Calculated properties

## Al-doped Cu Σ5 (210)[001] symmetric tilt grain boundary (fcc), optimal segregation site, A = 0.86 nm² per solute atom
r²SCAN results
distance from the Al solute to the nearest Cu atom: 2.63 Å
Bader charge of the aluminum solute: 1.44 e
Voronoi atomic volume of segregated Al: 13.6 Å³

## Sc-substituted anatase TiO2 with 2 Sc on the Ti sublattice and 1 vacancy on the O sublattice per 12 f.u., fully optimized lattice, most stable atomic arrangement found
PBEsol results
remark: the same calculation in r2SCAN+rVV10 missed its lab check; the rutile cell can't hold a distortion that may lower it; these methods wrongly put other TiO2 phases below rutile
relative phase energy E − E(rutile): -76.4 meV per formula unit

## low quartz (SiO2), pair made of a N atom occupying an O lattice site and an O vacancy defect (N_O–Vac_O), charge -1, atom: N with 2 Si at 1.62 Å, part of the defect
r2SCAN ΔSCF results
remark: such values missed their lab check
N 1s XPS chemical shift vs. N on the O site (q = -1): 0.02 eV
initial-state contribution to the N 1s core-level shift relative to substitutional N on the O site in charge state -1: 0.21 eV
final-state contribution to the N 1s core-level shift relative to N on the O site in charge state -1: -0.19 eV

## the gas-phase dissociative electron attachment e⁻ + TiCpH2 → TiCpH⁻ + H
PBE0-D3(BJ)//ωB97X-D3(BJ) results
remark: not checked against measurements; a ground state's spin is unsure
0 K thermochemical limit for the reaction: 1.95 eV

## coherently strained Pd film on bare TiC(100)
PBEsol results
remark: the same calculation in r2SCAN+rVV10 missed its lab check on wetting
incremental formation energy per atom of layer 1 vs. unstrained bulk metal (negative values indicate wetting): 0.15 eV
ΔEf (ML 2) per atom vs. unstrained bulk metal: 0.05 eV
ΔEf (ML 3) per atom vs. unstrained bulk metal: 0.02 eV
Δγ = (EML/sub − E_sub − N E_bulk)/A: 0.26 J/m2
Eb per atom at 1 ML vs. free atoms (positive = bound): 4.29 eV

## MoO2Br2* dissociation to MoO2Br* + Br* on H/Mo(110) with 10.7 H atoms/nm², A = 1.12 nm²
r2SCAN+rVV10//rev-vdW-DF2 results
remark: the same calculation in rev-vdW-DF2 missed its lab check on clean surfaces' barriers; it may split as it lands; the layer rearranges into a higher form than its reference, and a lower one may exist
ETS − EIS, with the adsorbed reactant as initial state: 0.22 eV

## a-HfO2 with an OH site density of 6.7 sites/nm², reaction C3H7Cl2OSi* + H2O → C3H8Cl2OSi + OH* at a full inhibitor layer of trichloro(propyl)silane (bound by Si(nPr)Cl3 + H* → SiC3H7Cl2* + HCl; 2.5 per nm²), 1.19 nm² supercell, gas pressure 10 Pa
transition-state theory on ωB97M-V//r2SCAN+rVV10 results
remark: r2SCAN+rVV10 missed its lab check on layers' densities and losses; one patch of a glass that a learned potential made; the loss may only thin the layer
log10 of the net rate per site in s⁻¹ at 150 °C, for this reaction in the absence of competing ones: -5.3
log10 of the net rate per site in s⁻¹ at 250 °C, for this reaction in the absence of competing ones: -3.5
log10 of the net rate per site in s⁻¹ at 350 °C, for this reaction in the absence of competing ones: -2.9
log10 of the net rate per site in s⁻¹ at 450 °C, for this reaction in the absence of competing ones: -2.4

## Al substituting for Zr paired with an O vacancy at the 180° domain wall on (010) in polar orthorhombic (Pca2₁) ZrO2, Pbca-like wall with tetragonal mode reversed and polar layers in registry, q = +1, defect pair at (0, 0, 0) and (0.25, -0.25, 0.25) in the nonpolar parent cell, 3-fold coordinated O site, one pair per 54 Å² of wall
r2SCAN+rVV10 results
smallest Al bond length, most stable domain-wall configuration: 1.83 Å
Bader atomic charge of Al in the minimum-energy configuration at the domain wall: 2.59 e
shortest bond length of Al in the energetically favoured domain: 1.83 Å
Bader charge of Al in its preferred domain: 2.59 e

## polar o-ZrO2 with 6.25% of the cations replaced by Si, (001) epitaxial film, biaxial strain of -3%, alloy modelled by one Zr30Si2O64 SQS, spatially uniform switching by oxygen transit through the metal planes, via Pbcm
r2SCAN+rVV10 results
mean displacement of the anion sublattice relative to the cation sublattice: 0.725 Å
average dynamical charge per anion along the switching path: -1.97 e

## wurtzite GaN with Be on 4.17% of the cation sites and O on 4.17% of the anion sites, stress-free, one quasi-random Ga46Be2N46O2 cell, lowest unconstrained path found for polarization reversal in 48 formula units
LDA results
remark: not checked against measurements
ΔEsw (switching barrier): 115.8 meV per formula unit

## gas-phase dissociation SiF3(OMe) → SiF3 + OCH3
CCSD(T)//ωB97X-D3(BJ) results
remark: not checked against measurements
D_0: 5.49 eV

## amorphous InGaZnO4, Ga atom (bonded to 5 O; 3.38 Å from the defect) at interstitial H (charge +1; as a hydroxyl; nearest metals Ga at 2.5 Å, Zn at 2.6 Å, Zn at 2.7 Å, In at 2.7 Å and Zn at 3.1 Å)
r²SCAN results
remark: not checked against measurements; a learned potential made the glass; without the cell's charged background, about 0.2 eV higher per unit of positive charge; with the core hole its sign may differ
initial-state Ga 1s core-level shift (CLS) from the mean Ga binding energy in the defect-free film: 0.02 eV
defect-induced initial-state shift in the Ga 1s binding energy of the same atom: 0.14 eV

## Cu/Al(100) (single adatom)
transition-state theory on r2SCAN+rVV10 results
remark: this method missed its lab check on barriers; the prefactor is assumed, and may be tenfold off
exchange rate per path with a surface atom at 25 °C: 6.2e+06 s⁻¹
exchange rate per path with a surface atom at 100 °C: 9.4e+07 s⁻¹
exchange rate per path with a surface atom at 250 °C: 2.1e+09 s⁻¹
exchange rate per path with a surface atom at 400 °C: 1.2e+10 s⁻¹

## V_O defect in a stack of a-Al2O3 sandwiched between Pt(111) electrodes, N = 9.9×10¹³ cm⁻², a-Al2O3 site coordinated to 3 Al, 3.2 Å from the electrode's outermost plane at interface 1
LAK results
remark: one site in one model; the defect moves or rebonds away from this site; includes a wider rearrangement of the stack; run without spin; not checked against measurements
formation energy at the metal gate Fermi level, chemical potential from O2 molecules: 3.16 eV
energy to transfer this site's O into an inner interstitial site of the electrode (negative if energetically favourable): 4.04 eV
O transfer energy from this site to the nearer interface (negative = favourable): 2.24 eV

## Al3Ti [I4/mmm], Si atom occupying an Al lattice site (Si_Al), Al site (2b) in the TiAl3-type structure
r2SCAN + defect scattering theory results
remark: not checked against measurements
Δρ0,avg/c in the dilute limit: 2.01 μΩ cm per at.%
specific residual resistivity along the a axis (dilute limit): 2.00 μΩ cm per at.%
Δρ0,c per at.% in the dilute limit: 2.03 μΩ cm per at.%

## gas-phase dissociation Si(OtBu)2⁺ → Si(OtBu) + OtBu⁺ (rearranged)
ωB97M-V//ωB97X-D3(BJ) results
remark: not checked against measurements
reaction energy for dissociation at 0 K: 2.73 eV